surface reaction SiFI2_ads → SiFI_ads + I_ads on tetragonal MoSi2(110) terminated by both Mo and Si atoms
functional: rev-vdW-DF2
remark: not checked against measurements
ΔE_r (each adsorbed species calculated separately): 0.25 eV

a-SiO_x with x = 1.5 (simulation cell: Si44O66), reaction Si-Si + HCl → Si-Cl + H-Si of one molecule with one Si-Si bond, for a typical Si–Si bond of 2.31 Å, with 1 O and 3 Si neighbors on the attacked atom and 3 O and 1 Si on the leaving atom, whose other bonds make angles of 105°, 111° and 116° with this bond
functional: rev-vdW-DF2 on r²SCAN+rVV10 geometries
remark: the same calculation in r2SCAN+rVV10 missed its lab check on reaction energies; the glass is a bond-switching model
reaction energy ΔE referenced to the isolated molecule and the bare glass, negative if favorable: 0.01 eV

glassy Al3O3N, reaction Al-O + NH3 → Al-NH2 + H-O of one molecule with one Al-O bond, one typical 1.77 Å Al–O bond, bonded neighbours: 3 O and 1 N for the target Al, 3 Al for the outgoing O, whose back-bonds lie at 112° and 114° to the bond
functional: PBE0-D3(BJ) on r²SCAN+rVV10 geometries
remark: the same calculation in r2SCAN+rVV10 missed its lab check on reaction energies; a learned potential made the glass; other bonds change too; the search is unsure in glasses with a metal; the attacked bond doesn't fully break
reaction energy ΔE referenced to the isolated molecule and the bare glass, negative if favorable: 1.96 eV

the reaction RhCl2* → RhCl* + Cl* on Rh(100)
functional: r²SCAN+rVV10//rev-vdW-DF2
remark: this method puts whole depositions too far uphill
ΔE_r (each adsorbed species calculated separately): -0.10 eV

breakup of surface-bound N2 into 2 adsorbed N on NiAl(100) terminated by Al
functional: optB88-vdW//rev-vdW-DF2
remark: not checked against measurements
ΔE_r (each adsorbed species calculated separately): -2.07 eV

SiClOCH3* → CH3O* + SiCl* on HfSi(210) (Si-term., b < c < a)
functional: r²SCAN+rVV10//rev-vdW-DF2
remark: not checked against measurements
ΔE_r (each adsorbed species calculated separately): 0.07 eV

the reaction NH3* + O* → NH2* + OH* on Sc/Si-terminated ScSi(010) (axes c < a < b)
functional: RPBE//rev-vdW-DF2
remark: not checked against measurements
ΔE_r (each adsorbed species calculated separately): -0.54 eV

adsorbate-free anatase TiO2(001), etch step F2(g) → F (on 1 O and 2 Ti) + F (on 1 Ti), with the surface's Ti-O parted (F2 breaking its F-F bond), 1.28 nm² supercell
functional: rev-vdW-DF2//r²SCAN+rVV10
remark: not checked against measurements; the surface is metastable, as it has a lower form
product energy with respect to the separated reactants: -3.28 eV

elementary step SiHCl3* → SiHCl2* + Cl* over Co/Si-terminated CoSi(100) with 20.5 Co adatoms per nm², supercell area of 1.17 nm²
functional: RPBE//rev-vdW-DF2
remark: not checked against measurements; it may split as it lands; an adsorbed state may be short-lived
ΔE_r (each adsorbed species calculated separately): -1.97 eV

N2H4(ads) → NH2NH(ads) + H(ads) on Mo(110) at a CO precoverage of 12.5 nm⁻², supercell area of 1.12 nm²
functional: r²SCAN+rVV10//rev-vdW-DF2
remark: not checked against measurements
ΔE_r (each adsorbed species calculated separately): -0.90 eV

decomposition of chemisorbed or physisorbed CH3CH(CH3)CH(CH3)CH3 to surface-bound CH3CH(CH3)C(CH3)CH3 and H on Al/Ru-terminated RuAl(110)
functional: RPBE//rev-vdW-DF2
remark: not checked against measurements
ΔE_r (each adsorbed species calculated separately): 0.76 eV

the reaction Al(N(CH3)2)(Me-amd)* → Al(Me-amd)* + N(CH3)2* on Al-terminated Ni2Al3(10-11), Me-amd: N,N'-dimethylacetamidinate
functional: RPBE//rev-vdW-DF2
remark: this method puts whole depositions too far uphill
ΔE_r (each adsorbed species calculated separately): 0.04 eV

reaction CH3OH* + F* → CH3O* + HF* on the Ir(100) surface
functional: RPBE//rev-vdW-DF2
remark: not checked against measurements
ΔE_r (each adsorbed species calculated separately): -0.11 eV

reaction Si(CH3)(N(C(CH3)(NCH3))(CH3))* → SiN(C(CH3)(NCH3))(CH3)* + CH3* on Ni(111)
functional: rev-vdW-DF2
remark: not checked against measurements
ΔE_r (each adsorbed species calculated separately): 0.39 eV

WF6_ads + SiH3_ads → WF5_ads + SiH3F_ads over W(110)
functional: rev-vdW-DF2
remark: this method puts whole depositions too far uphill; an adsorbed state has a lower form, perhaps behind a barrier
ΔE_r (each adsorbed species calculated separately): -2.30 eV

Si2H6* → SiH3SiH2* + H* step on Si-terminated t-WSi2(112) at a N(CH3)2 precoverage of 4.0 nm⁻², supercell area of 1.24 nm²
functional: optB88-vdW//rev-vdW-DF2
remark: not checked against measurements
ΔE_r (each adsorbed species calculated separately): -0.68 eV

the reaction HCOOH* → CHOH* + O* on Pt(111)
functional: optB88-vdW//rev-vdW-DF2
remark: not checked against measurements
ΔE_r (each adsorbed species calculated separately): 0.78 eV

reaction H2* → 2 H* on Si-terminated PtSi(011) (axes b < a < c) precovered with 5.1 CH3 per nm², supercell area of 1.58 nm²
functional: optB88-vdW//rev-vdW-DF2
remark: not checked against measurements
ΔE_r (each adsorbed species calculated separately): 0.23 eV

CH2CHCH2–H bond-breaking step CH3CHCH2* → CH2CHCH2* + H* on Ni-terminated δ-Ni2Si(100) (b < a < c) with 13.4 Si nm⁻² preadsorbed, supercell area of 1.05 nm²
functional: r²SCAN+rVV10//rev-vdW-DF2
remark: not checked against measurements; the surface itself rearranges
ΔE_r (each adsorbed species calculated separately): -0.38 eV

reaction SiCH3* + H* → CH4* + Si* on Si/Ti-terminated Ti5Si3(0001)
functional: r²SCAN+rVV10//rev-vdW-DF2
remark: not checked against measurements; run without spin, with rev-vdW-DF2's change with spin added; the program warned about an electronic state
ΔE_r (each adsorbed species calculated separately): 1.38 eV

reaction Ti(CH2)(CH3)Cp2* → Ti(CH3)Cp2* + CH2* on Si-terminated C49-TiSi2(021) (axes a < c < b)
functional: rev-vdW-DF2
remark: this method puts whole depositions too far uphill
ΔE_r (each adsorbed species calculated separately): 0.27 eV

reaction Ni(tmeda)* → Ni* + tmeda* on Si-terminated NiSi2(111) precovered with 5.2 Cl per nm², 1.15 nm² cell, tmeda: tetramethylethylenediamine
functional: RPBE//rev-vdW-DF2
remark: this method puts whole depositions too far uphill
ΔE_r (each adsorbed species calculated separately): 0.53 eV

SiH3N(C(CH3)(NCH(CH3)2))(CH(CH3)2)* decomposition to SiH3* and iPr-amd* on CoSi2(110) with Co/Si termination, iPr-amd: N,N'-diisopropylacetamidinate
functional: optB88-vdW//rev-vdW-DF2
remark: not checked against measurements; a lower, chelated state may have been missed
ΔE_r (each adsorbed species calculated separately): -1.56 eV

Si(110), with one H on each top Si atom, etch step F2(g) → F (on a further H) + F (on the site's own Si), with the surface's Si-Si (the named bond) and Si-H parted, which frees HF, with the surface's Si-Si formed (the first reaction of F2 near the Si-Si back bond of (*Si)(*SiH)2SiF), 1.25 nm² cell
functional: r²SCAN+rVV10
remark: not checked against measurements
energy of reaction (infinitely separated reactants to product): -6.09 eV